* Hf$_{3}$Co$_{4}$Ni$_{2}$Si$_{6}$ (Fmmm): PBE (remark: doubtful: it includes the strain energy of another functional's geometry) enthalpy of formation -0.71 eV/atom
* HfTaC$_{2}$ (P4/mmm), cell parameters taken from TiTaC$_{2}$: TPSS mean density of states in a window of roughly ±0.2 eV centred on E$_{F}$ 0.249 states/eV per atom, mean magnitude of the group velocity on the Fermi surface 8.392 10⁵ m/s